First-principles data

reaction Ru(EtCp)(dmpd)* → Ru(CH3C(CH)CHC(CH2)CH3)(EtCp)* + H* on Ru(10-15) precovered with 1.2 (EtCp) per nm², 1.69 nm² cell, dmpd: 2,4-dimethylpentadienyl by r²SCAN+rVV10//rev-vdW-DF2 (remark: the same calculation in rev-vdW-DF2 missed its lab check on clean surfaces' barriers) -> activation energy from the adsorbed reactant 0.40 eV, transition-state level on the energy profile, with the gas-phase reactant as zero -3.87 eV, difference in gas-referenced transition-state energy between the covered and clean surfaces (covered − clean) 0.47 eV
reaction Al(C2H5)2(acac)* → Al(C2H5)(acac)* + C2H5* on Al/Cu-terminated θ-CuAl2(101), acac: acetylacetonate by rev-vdW-DF2 (remark: this method missed its lab check; the saddle has no imaginary mode on a rigid slab; the surface itself rearranges; the barrier may be too low, as DFT didn't follow the whole path; the barrier may be far too high, as the path may not begin at the reactant's lowest pose) -> activation energy from the adsorbed reactant 1.00 eV, transition-state level on the energy profile, with the gas-phase reactant as zero -0.23 eV